When Ba2Zn(BO3)2 (space group R-3m) is calculated with r2SCAN, the principal EFG component Vzz at the O site is -7.38 ×10²¹ V/m², the asymmetry parameter of the electric field gradient at O is 0.71, the O quadrupolar coupling magnitude is 4.57 MHz and the highest pure quadrupole resonance frequency of oxygen is 1.27 MHz.

We ran r2SCAN on ScFeGa (space group No. 74) and found that its bare conduction-electron plasma energy Ep is 3.83 eV, its lowest of the three principal unscreened plasma energies is 3.07 eV, its lowest plasmon excitation energy is 15.50 eV, its −Re(ε)/Im(ε) at a wavelength of 633 nm is 0.13, its solar absorptance αs (opaque) is 43 % and its daylight transmission at 10 nm thickness is 30 %.

When Pr2US5 (space group No. 62) is calculated with r2SCAN, the electron effective mass along a is 0.73 m₀, the electron effective mass along [010] is 0.75 m₀ and the c-axis electron effective mass is 0.97 m₀.

We ran r2SCAN with spin–orbit coupling on Sc3VO (space group P4/mmm) and found that its mL(V) with spins along the c direction is -0.024 μB and its V orbital moment for magnetization along the a axis is -0.024 μB.